We ran DFT (LDA) on C$_2$MoSi (space group P6$_3$mc, no. 186) and found that its heat of formation is 0.29 eV/atom.

We ran PBE+D3(BJ) on a free-standing 2D crystal of MoReS$_3$Se (space group Pm, no. 6) (1-layer-thick film) and found that its heat of formation is -0.53 eV/atom.

When Al$_2$GaP$_3$ (space group Imm2, no. 44) is calculated with DFT-PBE, the heat of formation is -0.56 eV/atom.

When AsAuCu$_2$SSe$_3$ (space group Cm, no. 8) is calculated with DFT (LDA) (remark: doubtful: it includes the strain energy of another functional's geometry), the heat of formation is -0.04 eV/atom.